r2SCAN+rVV10 predicts that C24H10Cr2F4O10P2 in #2 has a volume per atom of 12.4 Å3/atom. r2SCAN+rVV10 gives Tl2PbS2 in P-3m1 an interband part of Im ε(ω) at a photon energy of 0.5 eV of 0.01, an interband part of Im ε(ω) at a photon energy of 0.75 eV of 0.31, an interband part of Im ε(ω) at a photon energy of 1 eV of 0.43, an interband part of Im ε(ω) at a photon energy of 1.25 eV of 2.3, an interband part of Im ε(ω) at a photon energy of 1.5 eV of 3.4 and an interband part of Im ε(ω) at a photon energy of 2 eV of 8.5. r2SCAN gives CaAg2F4 in #65 an average atomic basin volume of silver from Bader analysis of 20.3 Å³, an average atomic basin volume of calcium from Bader analysis of 11.6 Å³ and an average atomic basin volume of fluorine from Bader analysis of 15.1 Å³. r2SCAN+U+rVV10 gives WICl3 in #15 a nearest-neighbour W–Cl distance of 2.32 Å and a nearest-neighbour W–I distance of 2.78 Å. r2SCAN gives CrMn3Ga2C2 in #156 a net spin moment of 0.00 μB per atom. r2SCAN+U+rVV10 predicts that TlCu2OsCl8 in #2 has a mean Bader charge on thallium atoms of 0.80 e, a mean Bader charge on copper atoms of 0.77 e, a mean Bader charge on osmium atoms of 1.55 e and a mean Bader charge on chlorine atoms of -0.49 e. r2SCAN predicts that Sc6Cu2Ga in #71 has a mean Bader charge on scandium atoms of 1.10 e, a mean Bader charge on copper atoms of -2.06 e and a mean Bader charge on gallium atoms of -2.49 e. r2SCAN gives Cu2GaS3 in #44 a C11 of 136 GPa, a C12 of 46.2 GPa, a C13 of 75.9 GPa, a C22 of 139 GPa, a C23 of 70.8 GPa and a C33 of 112 GPa. r2SCAN+rVV10 gives RbAgNpS3 in #63 a net spin moment of 0.50 μB per atom. r2SCAN gives Ir4InSn6 in #121 a Drude plasma energy ħΩ_p of 3.07 eV, a √⟨v_F²⟩ of 5.41 ×10⁵ m/s, a ρ_0 × λ of 30.3 ×10⁻¹⁶ Ω m², a smallest intraband plasma frequency of 1.83 eV, a ħω_p (max) of 3.53 eV and a best-axis ρλ of 23.3 ×10⁻¹⁶ Ω m². r2SCAN+rVV10 gives C20H22CuO4 in #2 a valence band effective density of states N_v at 300 K of 3.1e+20 per cm³, an energy separation to the next valence band of the same spin of 0.34 eV and an energy distance to the opposite-spin VBM of 0.10 eV. r2SCAN+rVV10 gives Ba2Ag4SnBi3 in P-4m2 an average interband ε₂ between 800 and 2500 nm of 18. r2SCAN gives Na3CoCr3S8 in R-3m a magnetic moment at the Co site of 0.07 μB and a magnetic moment at the Cr site of 2.72 μB. HSE06 gives Li3CaReN3 in #148 a computed minimum direct band gap of 1.95 eV, a computed E_g^SOC of 1.80 eV and a computed E_g^dir (with SOC) of 1.89 eV. r2SCAN+rVV10 gives C6H16F4N2Si in #4 a C46 of -0.2 GPa. r2SCAN shifted to the HSE06 gap gives CsRbV2O6 in #15 a n (λ = 589 nm, E at 5° to c) of 1.75, a refractive index n_b at 589 nm of 1.85 and a n (λ = 589 nm, E nearly ⊥ bc) of 1.90. HSE06 predicts that Cd(NO3)(OH) in #14 has a computed minimum direct band gap of 5.18 eV and a computed E_g^SOC of 5.12 eV. r2SCAN gives La3GaSi3 in #44 a Si–Si nearest-neighbor distance of 2.43 Å, a nearest-neighbour Ga–Si distance of 2.44 Å and a nearest-neighbour La–Si distance of 3.17 Å. r2SCAN+rVV10 predicts that RbLiHfSe3 in Cmcm has a formation energy relative to the convex hull of 0.0 meV/atom, an atomisation energy per atom of 4.43 eV atom⁻¹, a crystallographic density D_x of 5.60 g/cm^3 and a ΔE_f with SOC of -1.554 eV atom⁻¹. r2SCAN predicts that Rh5Ir3 in P4/mmm has a volume per atom of 13.9 Å3/atom. r2SCAN gives CaNiPd in #74 a Drude plasma energy ħΩ_p of 3.39 eV, a √⟨v_F²⟩ of 3.39 ×10⁵ m/s, a ρ_0 × λ of 15.9 ×10⁻¹⁶ Ω m², a smallest intraband plasma frequency of 3.26 eV, a ħω_p (max) of 3.56 eV and a best-axis ρλ of 14.5 ×10⁻¹⁶ Ω m². r2SCAN predicts that CdHf(BO3)2 in #148 has a density-of-states mass of conduction electrons of 0.59 mₑ, a N_C (300 K) of 1.1e+19 per cm³, an energy separation between the two lowest conduction bands of 1.39 eV, a hole effective mass of 1.3 mₑ, a valence band DOS mass of 3.0 mₑ and a valence band effective density of states N_v at 300 K of 1.3e+20 per cm³. r2SCAN predicts that HfFePd6 in #123 has a magnetic moment at the Fe site of 3.66 μB. r2SCAN predicts that Sc4TiPd5 in #123 has a magnetic moment at the Ti site of 0.60 μB. r2SCAN shifted to the HSE06 gap gives RhSbS in #29 a long-wavelength refractive index of 3.93, an ion-clamped dielectric constant of 15.4, an index of refraction n for 589 nm light of 5.24, an optical birefringence (λ → ∞) of 0.016, an optical anisotropy Δn (589 nm) of 0.036 and a direct optical absorption onset E_onset at 1 μm⁻¹ of 1.85 eV. HSE06 gives Na2YNpSe4 in #10 a computed VBM–CBM gap of 1.60 eV. r2SCAN predicts that AlZr4N3 in #194 has a C11 of 350 GPa, a C12 of 114 GPa, a C13 of 119 GPa, a C33 of 308 GPa and a C44 of 141 GPa. r2SCAN+U predicts that Ba2CuRuO6 in #139 has a net spin moment of 0.00 μB per atom. r2SCAN+U predicts that barium nickel pyrophosphate in #2 has a C11 of 198 GPa, a C12 of 36.0 GPa, a C13 of 49.2 GPa, a C22 of 70.3 GPa, a C23 of 26.3 GPa and a C33 of 140 GPa. r2SCAN+rVV10 predicts that C14H13NO7 in #4 has a density-of-states mass of conduction electrons of 12 mₑ, a N_C (300 K) of 1e+21 per cm³, an energy separation between the two lowest conduction bands of 0.00 eV, a hole effective mass of 19 mₑ, a valence band DOS mass of 9.5 mₑ and a valence band effective density of states N_v at 300 K of 7.3e+20 per cm³. r2SCAN predicts that Ag2As3Se6 in #12 has a Drude plasma energy ħΩ_p of 3.11 eV, a √⟨v_F²⟩ of 4.86 ×10⁵ m/s, a ρ_0 × λ of 25.6 ×10⁻¹⁶ Ω m², a smallest intraband plasma frequency of 2.38 eV, a ħω_p (max) of 3.59 eV and a best-axis ρλ of 19.8 ×10⁻¹⁶ Ω m². r2SCAN predicts that Li2MgZnF6 in R3 has an effective mass of electrons of 0.63 mₑ.